Within LDA, the (100) surface of potassium cadmium tin sulfide K2CdSnS4 (No. 82) (film 18.1 angstroms in thickness) (remark: doubtful: it includes the strain energy of another functional's geometry) is found to have a surface energy per unit area of 0.31 J/m².
A sodium substitutional on aluminum (site 2 of 3) in Fe-Al compound FeAl6 (No. 63) (1 of 24 replaced) was studied in r²SCAN+rVV10, where its average DOS within approximately ±0.4 eV of the Fermi level equals 0.281 states/eV per atom.